* Y2Mg3Ag4 (space group P-3m1, trigonal): r2SCAN permittivity at 633 nm (ε1) -9.8, permittivity at 633 nm (ε2) 10
* ZrSnTe (space group P4/nmm, tetragonal): r2SCAN permittivity at 633 nm (ε1) 14, permittivity at 633 nm (ε2) 19
* La7GeBi2N2 (space group I4/mmm): r2SCAN+rVV10 permittivity at 633 nm (ε1) 6.8, permittivity at 633 nm (ε2) 9.4
* Sr2Cu2Al3 (space group C2/m): r2SCAN permittivity at 633 nm (ε1) -3.5, permittivity at 633 nm (ε2) 17